orthorhombic GeSc<sub>2</sub>Te<sub>4</sub> in #66 by DFT-LDA => volume 27.4 Å³/atom
SnZrO3 in Pm-3m by r2SCAN meta-GGA => volume 14.2 Å³/atom